First-principles data

At the HSE06 level, SmTiO3Cl (space group C2/m) (remark: 4f levels left out) shows a computed least direct gap of 5.01 eV. At the PBE level, CeTi2Si2C (space group P4/mmm) shows a volume of 16.4 Å³/atom. According to r2SCAN, LaCo2 (space group R3m) has a computed band gap of 0.00 eV. At the r2SCAN level, Be3ScN3 (space group P63/mmc) shows a volume of 8.1 Å³/atom. At the r2SCAN+U fit to orders, Monte Carlo level, Mn2TaMoO6 (space group R3) (transition: Curie) shows a Curie temperature by the fit to orders of 209 K. According to r2SCAN+U, Ar2BiMoF6 (space group Fm-3m) (remark: the magnetic order is undecided) has a largest atomic moment of 1.80 μB, a magnetisation of 0.00 T and a lead of parallel spins over the best other order of 0.0 meV per magnetic atom. At the r2SCAN level, RbP3O8 (space group C2) shows a magnetic moment of 0.00 μB/atom. According to r2SCAN, Ni6Al3Si (space group R3m) has a density of 6.83 g/cm³, an energy above competing phases of 57 meV/atom, a cohesive energy of 4.87 eV/atom and a states at Fermi level of 0.50 per eV per atom. According to r2SCAN, Hf3Ni2Ru2Si4 (space group Imm2) has a magnetic moment of 0.00 μB/atom. According to r2SCAN+rVV10, CsCdScSe2S (space group Cmcm) has a density of 4.76 g/cm³, an energy above competing phases of 63 meV/atom and a cohesive energy of 3.98 eV/atom. According to r2SCAN, Rh2TiSn (space group I4/mmm) has a formation energy of -0.78 eV/atom. According to r2SCAN, AuThN (space group I41/amd) has a formation energy of -1.36 eV/atom. At the HSE06 level, anti-La2O3-type Mg3Sb2 shows a computed least direct gap of 1.77 eV. At the r2SCAN level, rock-salt BaO (space group Fm-3m) shows a magnetic moment of 0.00 μB/atom. Experiment gives KNiF3 (Pm-3m) a band gap of 6.2 eV (cubic perovskite, approximate value). According to HSE06, perovskite KNiF3 has a computed band gap of 6.19 eV. At the r2SCAN level, Ni3MoTe4 (space group P-43m) shows a density of 6.86 g/cm³, an energy above competing phases of 42 meV/atom, a cohesive energy of 3.76 eV/atom and a states at Fermi level of 0.67 per eV per atom. At the PBE level, KGa3 (space group I-4m2) shows a formation energy of -0.17 eV/atom. At the r2SCAN level, V4Al (space group Immm) shows a formation energy of -0.21 eV/atom. According to r2SCAN, MnCoNi2B4 (space group Pmm2) has a magnetic moment of 0.29 μB/atom. According to r2SCAN, TlFeSe2 (space group P3m1) has a formation energy of -0.33 eV/atom. According to r2SCAN, Fe4SiP (space group P-6) has a volume of 11.2 Å³/atom. According to r2SCAN, Ra2TiO4 (space group C2/m) has a magnetic moment of 0.00 μB/atom. According to r2SCAN+rVV10, Bi2MnTe4 (space group R-3m) has a formation energy of -0.34 eV/atom. At the r2SCAN+rVV10 level, W2Te3S (space group R3m) shows a formation energy of -0.27 eV/atom. According to r2SCAN, BaCaRhH5 (space group Imm2) has a volume of 14.1 Å³/atom. According to r2SCAN, Zr2FeOs3 (space group P63/mmc) has a density of 13.74 g/cm³, a cohesive energy of 7.11 eV/atom and a states at Fermi level of 1.007 per eV per atom. According to r2SCAN, KFe2S2 (space group I4/mmm) has a volume of 19.3 Å³/atom. According to rev-vdW-DF2, ThOCl2 (space group P63/mmc) has a density of 5.83 g/cm³ and an energy above competing phases of 31 meV/atom. At the r2SCAN+rVV10 level, SmZn5 (space group F-43m) shows a formation energy of -0.14 eV/atom. At the r2SCAN+D4 level, GaOCl (space group Pca21) (orbitals: Cl Ga O) shows a computed excess of a free layer's least direct gap over its band gap of 0.00 eV, a depth of a free layer's highest filled level below the vacuum's of 8.44 eV, a step in the vacuum level across a free layer of 0.00 eV, a computed excess of a free layer's band gap over the crystal's of 0.26 eV and a net moment of a free layer of 0 μB per nm². At the r2SCAN+U level, CsKCoO3 (space group Cmcm) shows a density of 4.44 g/cm³ and an energy above competing phases of 82 meV/atom. According to r2SCAN, YCr2Ge2 (space group I4/mmm) has a density of 6.22 g/cm³, an energy above competing phases of -100 meV/atom, a cohesive energy of 4.29 eV/atom and a states at Fermi level of 0.42 per eV per atom.